Formula	Symmetry	Case	Method	Result	expt.
Li$_{11}$P$_{5}$Ti	Cm, monoclinic	-	r2SCAN	crystallographic density D$_{x}$ 1.78 g/cm3; decomposition energy (negative if stable) 19 meV atom⁻¹; cohesion energy 3.12 eV per atom	-
FeGeSn$_{2}$	Cmce, orthorhombic	-	r2SCAN	crystallographic density D$_{x}$ 7.35 g/cm3; decomposition energy (negative if stable) 186 meV atom⁻¹; cohesion energy 3.61 eV per atom; total density of states (TDOS) at E$_{F}$ 0.40 per eV per atom	-
Mg$_{3}$N$_{12}$W$_{7}$	P$\bar{3}$1m, trigonal	-	PBEsol	crystallographic density D$_{x}$ 11.43 g/cm3; decomposition energy (negative if stable) 0 meV atom⁻¹; total density of states (TDOS) at E$_{F}$ 0.03 per eV per atom	-
Ga$_{4}$Y	Pnma, orthorhombic	spin-unpolarized	r2SCAN	crystallographic density D$_{x}$ 5.83 g/cm3; cohesion energy 3.53 eV per atom; total density of states (TDOS) at E$_{F}$ 0.282 per eV per atom	-
beta-silver(I) iodate	-	-	r²SCAN+rVV10	crystallographic density D$_{x}$ 6.24 g/cm3; decomposition energy (negative if stable) -53 meV atom⁻¹; cohesion energy 3.00 eV per atom	AgIO3 (orthorhombic, Pca21): density 5.89 g/cm³
LaMo$_{2}$N$_{6}$Y	P4$_{2}$/mnm, tetragonal	-	r2SCAN	crystallographic density D$_{x}$ 6.85 g/cm3; decomposition energy (negative if stable) 151 meV atom⁻¹; cohesion energy 5.76 eV per atom; total density of states (TDOS) at E$_{F}$ 0.18 per eV per atom	-
CrS$_{3}$Th	Pnma, orthorhombic	-	r2SCAN	crystallographic density D$_{x}$ 6.07 g/cm3; cohesion energy 5.41 eV per atom	-
Al$_{2}$Co$_{5}$Te$_{3}$	P$\bar{3}$m1, trigonal	-	r²SCAN+rVV10	crystallographic density D$_{x}$ 7.46 g/cm3; decomposition energy (negative if stable) 62 meV atom⁻¹; cohesion energy 4.23 eV per atom; total density of states (TDOS) at E$_{F}$ 0.48 per eV per atom	-